formula	functional	remark	distance to the nearest Al atom at the step's foot [Å]	Hirshfeld spin moment, absolute value, at the step's foot [Bohr magnetons]
Hf/Al(100), single adatom at a close-packed step	r2SCAN+rVV10	the adatom is metastable, as it's lower once it enters or rearranges the surface	2.65	0.00